DFT results

Sc2BiSbS6 (Cm), on the lattice of Sc2BiSbSe6 / LDA / harmonic average of the effective mass of holes over crystal directions: 0.726 m_e
Al$_4$B$_3$Sb$_7$ (Imm2) / TASK / harmonic average of the effective mass of holes over crystal directions: 0.157 m_e
Rb$_2$TeBr$_2$Cl$_2$I$_2$ (C2/m) / PBEsol / harmonic average of the effective mass of holes over crystal directions: 1.045 m_e
cubic perovskite GeTiO$_3$ / AM05 (remark: doubtful) / harmonic average of the effective mass of holes over crystal directions: 1.446 m_e
orthorhombic perovskite potassium niobate / AM05 (remark: doubtful) / harmonic average of the effective mass of holes over crystal directions: 1.641 m_e
ecandrewsite (zinc metatitanate), +2% biaxial strain in the (0001) plane / mBJ (remark: doubtful) / harmonic average of the effective mass of holes over crystal directions: 1.950 m_e
Te2Se (P63mc), +1.5% uniaxial strain along [0001] / r2SCAN+D3(BJ) (remark: doubtful) / harmonic average of the effective mass of holes over crystal directions: 0.317 m_e
strontium hexafluoroaurate (P$\bar{4}$m2) / SG4 (remark: doubtful) / harmonic average of the effective mass of holes over crystal directions: 4.226 m_e
sodium zinc arsenate (I$\bar{4}$) / HSE06 (remark: doubtful) / harmonic average of the effective mass of holes over crystal directions: 3.367 m_e
carbon disulfide (P4$_2$/mnm), at 2 GPa / mBJ (remark: doubtful) / harmonic average of the effective mass of holes over crystal directions: 0.895 m_e
Na$_2$TlInCl$_4$ (Imma), on the lattice of Na2TlInBr4 / r2SCAN (remark: doubtful) / harmonic average of the effective mass of holes over crystal directions: 2.147 m_e
Zn3InAlSe6 (R3), -1.5% biaxial strain in the (0001) plane / PBEsol / harmonic average of the effective mass of holes over crystal directions: 1.101 m_e / median optical transition energy E$_{med}$: 5.007 eV / E(ε) − E(0): 3.500 meV atom⁻¹ / average in-plane stress (tensile positive): -1.501 GPa
SnSi$_7$C$_8$ (R3m) / GFN1-xTB (tight binding) / harmonic average of the effective mass of holes over crystal directions: 1.642 m_e
C9H3BCl4F2N2 (P-1), at 1.5 GPa / rVV10 (remark: doubtful) / harmonic average of the effective mass of holes over crystal directions: 2.064 m_e
tetragonal scheelite bismuth vanadate, +1.6% biaxial strain in the (001) plane, other dimensions held / WC / harmonic average of the effective mass of holes over crystal directions: 1.208 m_e
Ga$_2$TeSe$_2$ (P1), -2.4% biaxial strain in the (001) plane / PBEsol / harmonic average of the effective mass of holes over crystal directions: 0.249 m_e / E(ε) − E(0): 8.736 meV atom⁻¹ / average in-plane stress (tensile positive): -2.199 GPa
Rb2LiAuH6 (I4/mmm), +0.5% uniaxial strain along [100] / PBEsol+D3 (remark: doubtful) / harmonic average of the effective mass of holes over crystal directions: 0.825 m_e
Bi$_2$Sb$_2$STe$_5$ (R3m) / rev-vdW-DF2 (remark: doubtful: the gap is so narrow that the bands may be inverted) / harmonic average of the effective mass of holes over crystal directions: 0.146 m_e
CdSn$_2$O$_2$Cl$_2$ (C2/m) / rev-vdW-DF2 / harmonic average of the effective mass of holes over crystal directions: 1.429 m_e
NiCo$_2$HfO$_6$ (R3), +1.6% biaxial strain in the (0001) plane / PBEsol (remark: doubtful) / harmonic average of the effective mass of holes over crystal directions: 4.772 m_e / largest single-site spin moment (m$_{max}$): 1.452 μB / E(ε) − E(0): 4.561 meV atom⁻¹
LuInO$_3$ (Cmc2$_1$) / rev-vdW-DF2 (remark: doubtful) / harmonic average of the effective mass of holes over crystal directions: 1.658 m_e
C$_7$H$_6$N$_4$Te (P$\bar{1}$) / LDA (remark: doubtful) / harmonic average of the effective mass of holes over crystal directions: 2.753 m_e
BeZn$_3$Se$_4$ (P$\bar{4}$3m), -1.5% uniaxial strain along [001] / PBEsol / harmonic average of the effective mass of holes over crystal directions: 0.341 m_e / E(ε) − E(0): 0.929 meV atom⁻¹ / uniaxial stress (+ tensile, − compressive): -0.843 GPa
Pb$_2$CdS$_3$ (Immm) / PBEsol / harmonic average of the effective mass of holes over crystal directions: 0.230 m_e